Calculations on orthorhombic HfZrTiO₆ (Imm2, #44) with MACE-MPA-0 (machine-learned potential) yield a formation energy of -3.33 eV per atom.
With PBE, we obtain for hexagonal Ni₃HgIn (P6₃/mmc, #194) a magnetic moment of 0.00 μB per atom.
With PBEsol, we obtain for monoclinic Na₂Be₂O₃ (P2₁/c, #14) (+1.12% shear strain between [001] and [010]) a lowest zone-center optical phonon frequency (negative if imaginary) of 99.78 cm⁻¹.
With r2SCAN, we obtain for Zn6WO8 (Fm-3m) an average volume per atom of 10.8 A^3/atom.
Calculations on monoclinic Hg₂SSe (Cm, #8) with PBE yield a formation energy of -0.15 eV per atom.
With r2SCAN, we obtain for orthorhombic Ba₃HfSn₂S₉ (Cmmm, #65) (on the lattice of Pb3HfSn2S9) (remark: doubtful) a N(E) within ~0.4 eV of EF of 0.179 states/eV per atom.
Calculations on CrPtAs (P-62m) with LDA yield a highest spin moment of any atom of 3.362 Bohr magnetons.
With PBEsol, we obtain for orthorhombic TiVO₄ (Pmc2₁, #26) a lattice parameter a of 3.768 Å, a b of 8.691 Å, a c of 5.831 Å, a calculated density of 2.831 g/cm3 and a mean nearest-neighbour distance of 1.813 Å.
Calculations on rock-salt HgS (Fm-3m) (started as R3m) with rev-vdW-DF2 yield a N(E) within ~0.4 eV of EF of 0.377 states/eV per atom and an energy relative to the Cmcm phase of -97.58 meV atom⁻¹.
With MACE-MPA-0 (machine-learned potential), we obtain for orthorhombic Y₂Sc₃Al₂InN₈ (Pmm2, #25) an average volume per atom of 11.8 A^3/atom.
With r2SCAN, we obtain for orthorhombic MoIrSiGe (Pmm2, #25) (at 9 GPa) an average volume per atom of 13.5 A^3/atom.
With PBE, we obtain for monoclinic NbVW₂ (P2/m, #10) (+1.2% uniaxial strain along [010]) a maximum first-shell W–neighbour separation r_max of 3.206 Å and an average lateral strain of -0.426 %.
With PBE+U, we obtain for orthorhombic Mn₆OF₁₁ (Amm2, #38) an average volume per atom of 13.4 A^3/atom.
With PBEsol, we obtain for Ti2GeSi3 (C222) (remark: doubtful: it includes the strain energy of another functional's geometry) a formation energy of -0.61 eV per atom.
Calculations on tetragonal SrHfO3 (I4/mcm) (+2.25% uniaxial strain along [100]) with PBE yield a lowest zone-center optical phonon frequency (negative if imaginary) of -90.14 cm⁻¹, a mean clamped-ion dielectric constant of 4.368 and a static refractive index n(0) averaged over directions of 2.090.
With revPBE+D3(BJ), we obtain for tetragonal InGa₄P₅ (I4̄m2, #119) (on the lattice of InGa4As5) a reciprocal of the direction-averaged inverse hole effective mass of 0.130 m0.